Calculations on ScInN2 (P3m1) with PET-OMAD-S (machine-learned potential) yield a volume of 14.8 Å³ per atom.
With HSE06@PBE, we obtain for the (11-20) facet of ZnMgSSe (P3m1) (4.0 Å thick) a computed band gap of 4.10 eV.
Calculations on the point defect O(C) in Hf2CSi (Imm2) (1/8 substitution) with SevenNet-0 (machine-learned potential) yield a substitution energy of -2.99 eV.
Calculations on the (110) facet of GaPdLi2 (F-43m) (12.8 Å thick) with PBEsol yield a mean distance to the nearest neighbour of 2.544 Å, a distance between the film's outermost nuclei of 11.25 Å and a shortest distance between two atoms of 2.476 Å.
Calculations on Ge4SSeTe2 (P21/m) with LDA yield a hole mass (harmonic mean over directions) of 0.141 m_e.
With PBEsol, we obtain for Ga2InP2As (Imm2) a volume of 22.5 Å³ per atom.
Calculations on the (0001) facet of Hf3Sc (P63/mmc) (10.1 Å thick) with rVV10 yield a work function of 4.41 eV.
Calculations on the (100) surface of AuGa (Pnma) (15.5 Å film) with PBE yield a mean distance to the nearest neighbour of 2.639 Å, a distance between the film's outermost nuclei of 14.36 Å and a shortest distance between two atoms of 2.616 Å.
Calculations on CdHg3Zn2Te6 (P1) with PBEsol yield an energy of mixing from Cd2ZnTe3 and Hg2ZnTe3 in the Cc structure of 1.317 meV/atom.
Calculations on a (100) slab of silica (approximately 8 Å thick, with Se on the outermost O sites) with LDA yield an electron affinity of 2.06 eV.
Calculations on the point defect Ca(Ba) in Pt2BaS3 (P41212) (1/4 substitution) with HSE06@PBE yield a computed widest gap near the Fermi level of 2.039 eV and a computed gap between filled and empty levels of 2.039 eV.
With PBE, we obtain for TiHfSi4 (P2/c) a lowest optical phonon at the zone centre (negative if imaginary) of 125.3 cm⁻¹.
With LDA, we obtain for CdHgScNa (P4mm) (remark: doubtful: it includes the strain energy of another functional's geometry) an energy of formation of -0.27 eV per atom.
Calculations on the (11-20) surface of Zr2IrAuSn2 (R3m) (6.8 Å film) with r2SCAN yield a computed band gap of 0.00 eV.
With PBE, we obtain for Au substituting for Ir (site 1 of 2) in Ir3Co5 (Fmm2) (under -3.6% of biaxial strain in the (100) plane ({11-20} on the underlying hexagonal axes), 16.7% Au) a density of states within about 0.4 eV of the Fermi level of 1.168 states/eV per atom, a spin polarisation near the Fermi level of -13.62 %, a net spin moment of the cell of 16.09 μB and a largest spin moment on one atom of 1.707 μB.
Calculations on chalcopyrite CuBSe2 with PBE+D3(BJ) yield a computed band gap of 1.40 eV.